Simulation summary

DFT-r2SCAN predicts that a nearest-neighbor Si_{N}–Mg_{Si} pair in β-Si₃N₄ (charge -1, on the N site with 3 Si at 1.73 Å) has a Bader effective charge of an individual Si atom at a distance of 1.3 Å from the defect center of 1.06 e, a Bader effective charge of an individual N atom at a distance of 2.0 Å from the defect center of -2.28 e, a Bader effective charge of an individual N atom at a distance of 2.1 Å from the defect center of -2.29 e, a Bader effective charge of an individual N atom at a distance of 2.2 Å from the defect center of -2.28 e, a Bader effective charge of an individual Si atom at a distance of 2.7 Å from the defect center of 3.07 e and a Bader effective charge of an individual N atom at a distance of 2.9 Å from the defect center of -2.30 e. LAK on r2SCAN geometries gives an O atom (bonded to 4 In; 3.41 Å from the defect) at an O vacancy (charge +2; the missing O was bonded to 4 In; nearest metals In at 2.3 Å, In at 2.5 Å, In at 2.5 Å, In at 2.7 Å and In at 3.7 Å) in In₂O₃ in the amorphous state (remark: such values missed their lab check; a learned potential made the glass) a nuclear quadrupole coupling constant C_Q of ¹⁷O of 1.89 MHz. r2SCAN with a full core hole predicts that an O atom (neighbours Ga at 1.85 Å (which has 4 O), In at 2.10 Å (5 O), In at 2.16 Å (5 O)) in amorphous In-Ga oxide (In:Ga = 1:2) (defect-free, quenched sample 5, 1 eV broadening, energy scale calibrated to ZnO's measured peak) (remark: not checked against measurements; a learned potential made the glass) has an O K-edge absorption intensity at the top of peak 1 of 4 (as a cross section) of 1.26 Mb, a peak absorption cross section at the oxygen K edge (2nd peak out of 4) of 0.89 Mb, an O K-edge absorption cross section at the 3rd of 4 peaks of 0.62 Mb and an O K-edge absorption cross section at the 4th of 4 peaks of 0.39 Mb. r2SCAN+rVV10 with HSE06 band edges predicts that Nb_{In} in cubic In₃AlAs₄ (space group P4̄3m) (an ordered alloy) (remark: spin-orbit coupling matters here, and is left out; less sure for a partly filled d or f shell) has a transition level ε(0/+1) measured from the VBM of 0.60 eV and a transition level ε(0/+1) measured down from the CBM of 0.43 eV. RPBE gives Sn at the coincidence interface of Cu(111) with Mo(110) (one solute atom per 1.11 nm², matched at 10:8 surface cells, rotated by 5.3°, Mo strained by 0.3% and -1.7%) (remark: the same calculation in r2SCAN missed its lab check; an idealized interface, with no sites tried inside the Mo; the conductor would break within itself first) an effect of solute on work of separation, per solute atom, Rice-Wang (positive = cohesion-enhancing, negative = embrittling), Cu-side fracture surface carrying the solute of -0.73 eV. DFT (LDA) predicts that wurtzite ZnO co-doped with Na (8.33% of cation sites) and Ga (8.33% of cation sites) (stress-free, one quasi-random Zn40Na4Ga4O48 cell, uniform polarization reversal through the layered hexagonal structure) (remark: not checked against measurements) has a ferroelectric switching barrier of 80.2 meV per formula unit, an energy of the switched state referenced to the as-built state, dopants staying on the same sites of 4.1 meV per formula unit and a ½ΔP on switching, c-axis component of 86.1 μC/cm². DD-PBE0 on HSE06 geometries gives a nearest-neighbor Zn_{Ga}–Mn_{Ga} pair in α-GaN (charge +1, spin 1, about Cs symmetry, nucleus: Ga with 4 N at 1.92 to 2.02 Å, 3.19 Å from the atom with the most spin, mean of 2 alike) a C_Q(⁶⁹Ga) of 26.7 MHz and a spin-up minus spin-down electron count in the atom's Voronoi cell of 0.009 electrons. DFT-HSE06 gives a Si vacancy near the interface of HfSiO4 on Si(001) (1.8 Å into the Si from interface 1, the upper (001) face of Si against HfSiO4, at a site bonded to 4 Si) (remark: one site in one model; shallow levels aren't counted; a nearby site is lower; a lower state of another sort isn't counted; the defect moves or rebonds away from this site; includes a wider rearrangement of the stack) a thermodynamically stable charge state with the Fermi level at the Si valence band maximum of 2 e and a stable defect charge at the n-type limit of the Si gap (E_F = E_CBM) of -2 e. LAK on r2SCAN geometries gives an O atom (bonded to 3 In; 3.23 Å from the defect) at an O vacancy (charge 0; the missing O was bonded to 4 In; nearest metals In at 1.5 Å, In at 2.2 Å, In at 2.2 Å, In at 2.5 Å and In at 3.7 Å) in a-InGaO (In:Ga = 3:1) (remark: such values missed their lab check; a learned potential made the glass) a nuclear quadrupole coupling constant C_Q of ¹⁷O of 3.92 MHz. HSE06 ΔSCF on r2SCAN geometries gives an In atom (with a share of the trapped electrons; neighbours O at 2.08, 2.11, 2.14 and 2.30 Å; nearest metal In at 2.86 Å; 1.54 Å from the defect) at an O vacancy (charge 0; the missing O was bonded to 4 In; nearest metals In at 1.5 Å, In at 1.9 Å, In at 2.4 Å, In at 2.6 Å and In at 3.7 Å) in amorphous In-Ga-Zn oxide (In:Ga:Zn = 10:1:1) (remark: not checked against measurements; a learned potential made the glass; includes a lasting rearrangement of the glass) an In 3d XPS binding energy shift vs. the mean over In atoms in the defect-free film of -0.31 eV. PBEsol on HSE06 geometries predicts that a nearest-neighbor Si_{Hf}–La_{Zr} pair in HfZrO₄ (space group Pc) (polar orthorhombic phase, Hf and Zr in alternate (001) planes, charge 0, spin 1/2, about C1 symmetry, nucleus: La with 8 O at 2.31 to 2.72 Å, part of the defect, 4.41 Å from the atom with the most spin) (remark: a lower, rearranged state exists; the isotropic part lacks core polarization) has a ¹³⁹La Fermi contact hyperfine coupling of -0.83 MHz and an anisotropic ¹³⁹La hyperfine coupling constant b (A∥ = a + 2b) of 0.54 MHz. G0W0@ωB97X-D3(BJ)//ωB97X-D3(BJ) predicts that gaseous NbF2Cl3 (name: trichlorodifluoroniobium) (remark: not checked against measurements) has an ionisation energy of occupied level 7, counted from the highest, degenerate levels grouped of 15.3 eV, an ionisation energy of occupied level 8, counted from the highest, degenerate levels grouped of 16.3 eV, an ionisation energy of occupied level 9, counted from the highest, degenerate levels grouped of 17.4 eV, an ionisation energy of occupied level 10, counted from the highest, degenerate levels grouped of 25.7 eV, an ionisation energy of occupied level 11, counted from the highest, degenerate levels grouped of 35.4 eV and an ionisation energy of occupied level 12, counted from the highest, degenerate levels grouped of 36.5 eV.